substitutional F on the O site in amorphous Ga-Zn-O (Ga:Zn = 5:1) (average over sites) was studied in hybrid DFT (HSE06) (remark: a learned potential made the glass; not checked against measurements; the sites that gave a value needn't be typical), where its ΔE_rxn of O vacancy filling (½F₂ reference, charge 0 → +1, EF = EC, negative when favored) equals -3.64 eV and its ΔE_rxn of O vacancy filling (½F₂ reference, charge +2 → +1, EF = EC, negative when favored) equals -5.17 eV.